Ca4Sb2Se(11-20) surface [P-6m2, #187], thickness t = 12.4 Å / PBE (remark: doubtful: it includes the strain energy of another functional's geometry) / surface energy: 0.5 J/m2